compound, case, method, remark, result
clean AlN(10-10) surface, "Si atom (in H7NSi3; bonded to 2 H and N, and to N of the surface; one of 2 alike) of reacted trisilylamine (split into H7NSi3 (on N) and 2 × H (on Al)), surface concentration Γ = 1.08 nm⁻²", r2SCAN ΔSCF on r2SCAN+rVV10 geometries, not checked against measurements; other products may be lower, "Si 2p3/2 CLS (reference: Si bonded to 3 H and N in SiH3(NSi2H6) gas) -0.58 eV; initial-state component of the Si 2p3/2 core-level binding energy shift, referenced to Si bonded to 3 H and N in isolated gas-phase SiH3(NSi2H6) 1.02 eV; screening contribution to the Si 2p3/2 CLS relative to gas-phase SiH3(NSi2H6) (Si bonded to 3 H and N) -1.60 eV"
bare β-Si3N4(10-10), "Si atom (bonded to 3 C and Cl) of intact adsorbed SiMe3Cl, coverage 0.76 per nm²", HSE06 ΔSCF on r2SCAN+rVV10 geometries, "not checked against measurements; at best metastable, as a reacted form is lower", Si 2p3/2 binding energy shift relative to Si bonded to 3 C and one Cl in gas-phase SiMe3Cl 0.90 eV
"bare cubic TaN(100), distorted", "Si atom (bonded to 4 F, and to N and Ta of the surface) of intact adsorbed SiF4, coverage 0.65 per nm²", PBEsol ΔSCF on r2SCAN+rVV10 geometries, "not checked against measurements; the thin slab distorts; the surface is metastable, as it has a lower form; partly dissociated, with a bond stretched by over 18%; the slab is probably too thin, so it may be 0.4 eV off", XPS chemical shift of Si 2p3/2 vs. Si bonded to 4 F in SiF4(g) (adsorbate-free surface work function added) -5.66 eV
"hydroxylated monoclinic HfO2(-111), with 2.3 terminal OH and 2.3 bridging OH per nm²", "Si atom (in CH3Cl2Si; bonded to C and 2 Cl, and to O of the surface) of reacted SiMeCl3 (split into CH3Cl2Si (on Hf and O) and Cl (on Hf)), coverage 0.76 per nm²", r2SCAN ΔSCF on r2SCAN+rVV10 geometries, not checked against measurements; other products may be lower, core-level Si 2p3/2 binding-energy shift (relative to Si bonded to C and 3 Cl in gaseous SiMeCl3) -1.63 eV; initial-state part of the Si 2p3/2 shift (relative to Si bonded to C and 3 Cl in gaseous SiMeCl3) -0.63 eV; final-state (screening) part of the Si 2p3/2 shift (relative to Si bonded to C and 3 Cl in gaseous SiMeCl3) -1.00 eV
surface-hydroxylated m-ZrO2(-111) (4.5 OH_br/nm²), "Si atom (bonded to 3 H and N; one of 2 alike) of intact adsorbed trisilylamine, surface concentration Γ = 0.75 nm⁻²", r2SCAN ΔSCF on r2SCAN+rVV10 geometries, not checked against measurements, "Si 2p3/2 CLS (reference: Si bonded to 3 H and N in SiH3(NSi2H6) gas) -1.63 eV; initial-state component of the Si 2p3/2 core-level binding energy shift, referenced to Si bonded to 3 H and N in isolated gas-phase SiH3(NSi2H6) -0.25 eV; screening contribution to the Si 2p3/2 CLS relative to gas-phase SiH3(NSi2H6) (Si bonded to 3 H and N) -1.38 eV"
bare Mo(110) surface, "Si atom (in BrSi; bonded to Br, and to 4 Mo of the surface) of reacted SiBr4 (split into BrSi (on Mo) and 3 × Br (on Mo)), surface concentration Γ = 0.89 nm⁻²", RPBE ΔSCF on r2SCAN+rVV10 geometries, not checked against measurements; other products may be lower, XPS chemical shift of Si 2p3/2 vs. Si bonded to 4 Br in SiBr4(g) (adsorbate-free surface work function added) -5.78 eV
clean Si-Co-Si trilayer-terminated CoSi2(111), "Si atom (bonded to 4 I, and to Si of the surface) of intact adsorbed SiI4, surface concentration Γ = 0.91 nm⁻²", r2SCAN ΔSCF on r2SCAN+rVV10 geometries, "not checked against measurements; at best metastable, as a reacted form is lower", "XPS chemical shift of Si 2p3/2 vs. Si bonded to 4 I in SiI4(g) (adsorbate-free surface work function added) -2.63 eV; Si 2p3/2 binding-energy shift excluding final-state relaxation, with the pre-adsorption surface work function added (reference: Si bonded to 4 I in gas-phase SiI4) -0.13 eV; final-state (FS) term of the Si 2p3/2 CLS (ref. Si bound to 4 I in SiI4 gas, adsorbate-free surface WF added) -2.50 eV"
"bare Si0.5Ge0.5(100), with buckled dimers (p(2×2))", "Si atom (bonded to 3 C and N) of intact adsorbed SiMe3(NMe2), coverage 0.82 per nm²", HSE06 ΔSCF on r2SCAN+rVV10 geometries, not checked against measurements; one random arrangement of the alloy, Si 2p3/2 XPS chemical shift vs. Si bonded to N and 3 C in gas-phase DMATMS 0.72 eV
"(0001) face of alpha-phase Al2O3, hydroxylated to 5.1 terminally bound and 5.1 bridge-bonded OH per nm²", "Si atom (in C4H13N2Si; bonded to H and 2 N, and to O of the surface) of the adsorbed product of the step O-H* + SiH(NMe2)3 → O-SiH(NMe2)2* + HNMe2, surface concentration Γ = 0.73 nm⁻²", r2SCAN ΔSCF on r2SCAN+rVV10 geometries, not checked against measurements; the product may have lower forms, Si 2p3/2 CLS vs. Si bonded to H and 3 N in gas-phase SiH(NMe2)3 0.41 eV; initial-state part of the Si 2p3/2 shift (relative to Si bonded to H and 3 N in gaseous SiH(NMe2)3) 1.07 eV; final-state (screening) part of the Si 2p3/2 shift (relative to Si bonded to H and 3 N in gaseous SiH(NMe2)3) -0.66 eV
"hydroxylated wurtzite ZnO(0001), with 5.6 bridging OH per nm²", "Si atom (in Cl5Si2; bonded to 3 Cl and Si) of reacted Si2Cl6 (split into Cl5Si2 (on O) and Cl (on Zn)), coverage 0.92 per nm²", HSE06 ΔSCF on r2SCAN+rVV10 geometries, not checked against measurements; the slab has an unscreened polarization field; other products may be lower, Si 2p3/2 core-electron binding energy shift (ΔCEBE) relative to Si bound to 3 Cl and Si in an isolated Si2Cl6 molecule -2.66 eV
"TiN(111), with a full layer of NH in the places of the next N", "Si atom (in C4H12NSi; bonded to 2 H and N, and to N of the surface) of the adsorbed product of the step N-H* + SiH2(NEt2)2 → N-SiH2(NEt2)* + HNEt2, coverage 1.08 per nm²", RPBE ΔSCF on r2SCAN+rVV10 geometries, not checked against measurements; an idealized termination; the product may have lower forms; the hole is probably overscreened in this small cell, "core-level Si 2p3/2 binding-energy shift (relative to Si bonded to 2 H and 2 N in gaseous SiH2(NEt2)2, after adding the adsorbate-free surface's work function) -2.51 eV"
gaseous aminotrimethylsilane (SiMe3(NH2)), "Si atom (bonded to N and 3 C), isolated molecule", CCSD(T) with a fixed core hole on r2SCAN+rVV10 geometries, -, ΔEB(Si 2p3/2) relative to Si bound to 4 H in SiH4(g) -1.07 eV